First-principles data

1. Cd$_2$SSe$_2$Zn [Cmc2$_1$]: HSE06 hybrid DFT calculated E$_g$ (direct) 1.957 eV
2. As$_2$La$_2$Pd [P6$_3$/mmc], $\mathrm{La_{i}}$[0], 30-atom cell, from the pure elements: HSE06 hybrid DFT (remark: doubtful: it includes the strain energy of another functional's geometry) formation energy E$_f$ 2.22 eV